{"compound": "complexation reaction [Al(H2O)6]³⁺ + C4H4O6²⁻ = [Al(C4H4O6)(H2O)4]⁺ + 2 H2O in water", "system": "ligand, in any protonation state: L-tartrate", "method": "PBE0-D3(BJ)/SMD//B3LYP-D4 with no outer waters", "remark": "the same calculation in ωB97M-V/SMD missed its lab check; the method's mean absolute error on like measurements is 8.8 log units", "base-10 logarithm of the binding constant K at 25 °C": 20.3}
{"compound": "fluorite-type cobalt disilicide", "system": "Co-site Pt", "method": "PBEsol", "remark": "not checked against measurements", "isotropic elastic dipole (positive for lattice expansion) [eV]": 10.9}
{"compound": "bare amorphous InGaZnO4", "system": "surface In atom (bonded to 3 O; 0.9 Å below the adsorbate-free surface's top heavy atom) beside reacted AlMe2Cl (split into CH3AlCl (on O) and CH3 (on O)), coverage 0.86 per nm²", "method": "r2SCAN+rVV10", "remark": "one small patch, and a learned potential made the glass; other products may be lower", "minimum bond distance r_min(In–O) [Å]": 2.05, "longest In–O bond length [Å]": 2.20}
{"compound": "Ge on In's site beside a vacancy of Se in free-standing monolayer InSe", "method": "dielectric-dependent range-separated hybrid r2SCAN", "remark": "such values missed their lab check", "(+1/0) level relative to the valence band maximum [eV]": 1.48, "(+1/0) level's depth below the conduction band minimum [eV]": 1.70, "(+1/0) transition level referenced to vacuum [eV]": -5.47, "(0/−1) level relative to the valence band maximum [eV]": 2.01, "(0/−1) level's depth below the conduction band minimum [eV]": 1.17, "(0/-1) transition level referenced to vacuum [eV]": -4.94}
{"compound": "(10-12) facet of NbSi2, Si-terminated, with adsorbed Si atoms", "system": "supercell area of 1.53 nm²", "method": "optB88-vdW//rev-vdW-DF2", "remark": "not checked against measurements", "E_f per adsorbate at 0.7 nm⁻² (average, referenced to SiH4(g) and H2(g)) [eV]": -0.25, "E_f per adsorbate at 7.8 nm⁻² (average, referenced to SiH4(g) and H2(g)) [eV]": -0.18, "E_f per adsorbate at 9.8 nm⁻² (average, referenced to SiH4(g) and H2(g)) [eV]": -0.12, "E_f per adsorbate at 11.7 nm⁻² (average, referenced to SiH4(g) and H2(g)) [eV]": -0.07, "E_f per adsorbate at 13.7 nm⁻² (average, referenced to SiH4(g) and H2(g)) [eV]": -0.05}
{"compound": "reaction [Cr(H2O)6]³⁺ ⇌ [Cr(OH)(H2O)5]²⁺ + H⁺ in aqueous solution", "method": "ωB97M-V/SMD//B3LYP-D4 with no outer waters and a literature proton hydration energy", "remark": "this method missed its lab check; the method's mean absolute error on like measurements is 4.1 log units", "acid ionization constant (pK_a) at 25 °C": -5.8, "standard Gibbs free energy change for the reaction at 25 °C [kJ/mol]": -32.9}
{"compound": "gas-phase reaction BMe2(OMe) → BHMe2 + HCHO", "method": "CCSD(T)//PBE0-D3(BJ)", "remark": "not checked against measurements", "Δ‡H at 298 K (one step) [kJ/mol]": 249.0}
{"compound": "model 2 of the SiO2/Si(001) interface", "system": "Si dangling bond (backed by three Si, a centre of the Pb family) near the interface, 1.2 Å into the Si from interface 2, total charge 0, reaction: Si-H + H′2 → Si-H′ + HH′", "method": "HSE06", "remark": "one path at one site in one model; the reactants have a lower arrangement; this method missed its lab check", "E_rel of the initial state (ref. charge-neutral passivated site alone and free H2) [eV]": 0.47}
{"compound": "reaction H2* → 2 H* on Al/Ni-terminated NiAl(110) precovered with 8.5 O per nm²", "system": "supercell area of 0.94 nm²", "method": "RPBE//rev-vdW-DF2", "reaction barrier measured from the adsorbed reactant [eV]": 0.52, "activation barrier for the back reaction starting from separately adsorbed products [eV]": 0.22, "ETS relative to the gas-phase reactant [eV]": 0.54, "ΔETS relative to the clean surface (gas-phase reference for both) [eV]": 0.16}
{"compound": "the aqueous equilibrium [Zr(C2H3O2)(OH)3(H2O)2] + C2H4O2 ⇌ [Zr(C2H3O2)2(OH)2(H2O)] + 2 H2O", "system": "ligand, in any protonation state: acetate", "method": "LC-ωPBE-D3(BJ)/SMD//B3LYP-D4 with no outer waters", "remark": "not checked against measurements, and ωB97M-V/SMD's mean absolute error on binding constants is 8.1 log units", "decimal logarithm of the equilibrium constant K at 25 °C": 4.2}
{"compound": "bixbyite In2O3", "space_group": "Ia-3", "system": "Sc on In's site, charge +1, spin 1/2, on the In site with 6 O at a mean 2.19 Å, about C1 symmetry, nucleus: In with 5 O at 2.08 to 2.19 Å, 2.52 Å from the atom with the most spin", "method": "HSE06", "remark": "the isotropic part lacks core polarization", "indium-115 isotropic HFC constant [MHz]": -251, "¹¹⁵In dipolar hyperfine coupling T (A∥ = A_iso + 2T) [MHz]": -3.57}
{"compound": "amorphous 4:1:1 indium-gallium-zinc oxide", "system": "Ga atom (bonded to 4 O; to 5 O without the defect; 3.01 Å from the defect) at interstitial H (charge -1; as H on metal; nearest metals In at 1.8 Å, In at 2.1 Å, Zn at 2.2 Å, Zn at 2.8 Å and Ga at 3.0 Å)", "method": "LAK on r2SCAN geometries", "remark": "such values missed their lab check; a learned potential made the glass; the structure isn't a minimum in HSE06; usually not the lowest form at this charge", "⁷¹Ga quadrupole coupling C_Q (eQV_zz/h) [MHz]": 24.4}
{"compound": "the gas-phase dissociation CrF5⁻ → CrF4⁻ + F", "method": "ωB97M-V//ωB97X-D3(BJ)", "remark": "not checked against measurements; far from the other functionals", "dissociation energy D_0 [eV]": 3.28}
{"compound": "isolated slab of 6 cation layers cut parallel to the (-201) plane of β-Ga2O3 (space group C2/m)", "system": "indexing cell 12.2 × 3.0 × 5.8 Å, surface cell 2×1, HF coverage per face: 2 per 45 Å²", "method": "r2SCAN+rVV10", "remark": "not checked against measurements", "interlayer spacing between cation layers 1 and 2 (numbered from the surface, averaged over both faces) [Å]": 1.929, "interlayer spacing between cation layers 2 and 3 (numbered from the surface, averaged over both faces) [Å]": 2.833, "interlayer spacing between cation layers 3 and 4 (numbered from the surface, averaged over both faces) [Å]": 1.846}
{"compound": "Si (silicon)", "system": "As at an interstitial site, charge 0, spin 1/2, about Cs symmetry, nucleus: Si with 4 Si at 2.36 to 2.39 Å, 3.04 Å from the atom with the most spin, mean of 2 alike", "method": "r2SCAN on HSE06 geometries", "Voronoi spin population of the atom [electrons]": 0.021}
{"compound": "the reaction cyclo[CCHCHCHCHCH]* → CHCHCHCHCHC* on Ni(111)", "method": "rev-vdW-DF2", "remark": "not checked against measurements", "reaction energy with each species adsorbed separately [eV]": 0.11}